{"formula": "Sr2IrZn3Ga4", "sg": "P-4m2", "xc": "r²SCAN", "atomic volume [Å3/atom]": 19.8}
{"formula": "Zr3PdPt2ZnAl2", "sg": "Amm2", "xc": "r²SCAN", "interband ε_2 averaged over 800–2500 nm": 27}